DFT results

Calculations on Zr2GaAl2 (Fdd2) with r2SCAN yield a N(EF) of 0.43 per eV per atom.

With r2SCAN, we obtain for ErRh3Si2 (Imma) a N(EF) of 0.15 per eV per atom.

Calculations on Ca2Ir4Ga3Sn (P-4m2) with r2SCAN yield a N(EF) of 0.40 per eV per atom.

Calculations on Y2Ni3ZnSi4 (P-4m2) with r2SCAN yield a N(EF) of 0.31 per eV per atom.

With r2SCAN, we obtain for SrTaGe3 (P63/mmc) a N(EF) of 0.24 per eV per atom.

With r2SCAN, we obtain for MoMn2GeN (P4/mbm) a N(EF) of 0.50 per eV per atom.

Calculations on NbFeB (Pnma) with r2SCAN yield a N(EF) of 0.27 per eV per atom.

Calculations on CuAuAl4 (P4/mmm) with r2SCAN yield a N(EF) of 0.27 per eV per atom.

With r2SCAN, we obtain for Ta5GaAlSn (Fmmm) a N(EF) of 0.58 per eV per atom.

With r2SCAN, we obtain for Cu3Pd3Se8 (R-3m) a N(EF) of 0.60 per eV per atom.

With r2SCAN, we obtain for HfTi2AgN (P4/mmm) a N(EF) of 0.42 per eV per atom.

Calculations on Mg17Ga12 (I-43m) with r2SCAN yield a N(EF) of 0.32 per eV per atom.